First-principles data

| Formula | Symmetry | Method | Result |
|---|---|---|---|
| tetragonal Hf4FeZn3 intermetallic | P4/mmm, No. 123 | DFT-r2SCAN | distance between the nearest hafnium and iron atoms 2.75 angstrom; distance between the nearest hafnium and zinc atoms 2.84 angstrom |
| hexagonal F6Rb2Si | P6_3mc, No. 186 | DFT-r2SCAN | distance between the nearest silicon and fluorine atoms 1.70 angstrom; distance between the nearest rubidium and fluorine atoms 2.91 angstrom |
| monoclinic copper indium selenide (Cu2InSe3) | Cc, No. 9 | DFT-r2SCAN | distance between the nearest copper and selenium atoms 2.38 angstrom; distance between the nearest indium and selenium atoms 2.59 angstrom |
| K6O3F | P21/m | DFT-r2SCAN | distance between the nearest potassium and oxygen atoms 2.57 angstrom; distance between the nearest potassium and fluorine atoms 2.73 angstrom |
| monoclinic C8H5NiS3Se2 | P2_1, No. 4 | r2SCAN+rVV10 | distance between the nearest carbon and hydrogen atoms 1.08 angstrom; shortest C–C bond length 1.36 angstrom; distance between the nearest carbon and sulfur atoms 1.66 angstrom; distance between the nearest carbon and selenium atoms 1.87 angstrom; distance between the nearest nickel and carbon atoms 2.07 angstrom |
| tetragonal Ba2LaAg intermetallic | P4mm, No. 99 | DFT-r2SCAN | distance between the nearest lanthanum and silver atoms 3.25 angstrom; distance between the nearest barium and silver atoms 3.60 angstrom; shortest Ba–Ba bond length 4.06 angstrom |
| monoclinic magnesium indium vanadium chloride (MgInVCl6) | C2, No. 5 | r2SCAN+U+rVV10 | distance between the nearest vanadium and chlorine atoms 2.38 angstrom; distance between the nearest magnesium and chlorine atoms 2.48 angstrom; distance between the nearest indium and chlorine atoms 3.08 angstrom |
| tetragonal titanium bismuth hydride (TiBiH) | P4/nmm, No. 129 | r2SCAN+rVV10 | distance between the nearest titanium and hydrogen atoms 1.90 angstrom; distance between the nearest bismuth and hydrogen atoms 3.04 angstrom |
| orthorhombic strontium copper germanide (SrCuGe2) | Cmcm, No. 63 | DFT-r2SCAN | distance between the nearest copper and germanium atoms 2.44 angstrom; distance between the nearest strontium and germanium atoms 3.27 angstrom |
| Na3Co(CO3)(PO4) | P21 | r2SCAN+U | distance between the nearest carbon and oxygen atoms 1.28 angstrom; distance between the nearest phosphorus and oxygen atoms 1.53 angstrom; distance between the nearest cobalt and oxygen atoms 2.03 angstrom; distance between the nearest sodium and oxygen atoms 2.28 angstrom |
| orthorhombic lanthanum cobalt phosphide (La3Co4P4) | Immm, No. 71 | DFT-r2SCAN | distance between the nearest cobalt and phosphorus atoms 2.23 angstrom; distance between the nearest lanthanum and phosphorus atoms 2.99 angstrom; distance between the nearest lanthanum and cobalt atoms 3.03 angstrom |
| Ag2GaAl | R3m | DFT-r2SCAN | distance between the nearest silver and aluminum atoms 2.76 angstrom; distance between the nearest silver and gallium atoms 2.85 angstrom |
| monoclinic cobalt indium oxide (Co4InO8) | C2/m, No. 12 | r2SCAN+U | distance between the nearest cobalt and oxygen atoms 1.83 angstrom; distance between the nearest indium and oxygen atoms 2.17 angstrom |
| hexagonal Zr9Mo4Ir intermetallic | P6_3/mmc, No. 194 | DFT-r2SCAN | distance between the nearest zirconium and iridium atoms 2.66 angstrom; shortest Mo–Mo bond length 2.70 angstrom; distance between the nearest zirconium and molybdenum atoms 2.91 angstrom |
| DyPd2Ge2 | I4/mmm | DFT-r2SCAN | shortest Ge–Ge bond length 2.41 angstrom; distance between the nearest palladium and germanium atoms 2.50 angstrom; distance between the nearest dysprosium and germanium atoms 3.22 angstrom |
| tetragonal SrPdAuGa2 intermetallic | P4/nmm, No. 129 | DFT-r2SCAN | distance between the nearest palladium and gallium atoms 2.50 angstrom; distance between the nearest gold and gallium atoms 2.64 angstrom; distance between the nearest strontium and gallium atoms 3.40 angstrom |
| orthorhombic calcium cadmium oxide (CaCd3O4) | Cmmm, No. 65 | DFT-r2SCAN | distance between the nearest cadmium and oxygen atoms 2.35 angstrom; distance between the nearest calcium and oxygen atoms 2.36 angstrom |
| cubic TaNiIrAl intermetallic | F-43m, No. 216 | DFT-r2SCAN | distance between the nearest nickel and aluminum atoms 2.65 angstrom; distance between the nearest tantalum and iridium atoms 2.65 angstrom; distance between the nearest tantalum and nickel atoms 2.65 angstrom |
| Ce4ThO9 | I-4 | r2SCAN+U | distance between the nearest cerium and oxygen atoms 2.31 angstrom; distance between the nearest thorium and oxygen atoms 2.33 angstrom |
| rhombohedral hafnium indium carbide (Hf2InC) | R3m, No. 160 | DFT-r2SCAN | distance between the nearest hafnium and carbon atoms 2.25 angstrom; distance between the nearest hafnium and indium atoms 3.14 angstrom |
| C28H24N8O10Zn | P-1 | r2SCAN+rVV10 | distance between the nearest zinc and nitrogen atoms 2.12 angstrom |
| Ba2TiSe5 | P21/c | r2SCAN+rVV10 | distance between the nearest titanium and selenium atoms 2.36 angstrom; shortest Se–Se bond length 2.43 angstrom; distance between the nearest barium and selenium atoms 3.25 angstrom |
| hexagonal MoGa5 intermetallic | P6_322, No. 182 | DFT-r2SCAN | shortest Ga–Ga bond length 2.73 angstrom; distance between the nearest molybdenum and gallium atoms 2.73 angstrom |
| rhombohedral strontium rhodium boride (Sr3Rh7B2) | R-3m, No. 166 | DFT-r2SCAN | distance between the nearest rhodium and boron atoms 2.17 angstrom; shortest Rh–Rh bond length 2.69 angstrom; distance between the nearest strontium and rhodium atoms 3.12 angstrom; shortest Sr–Sr bond length 3.22 angstrom |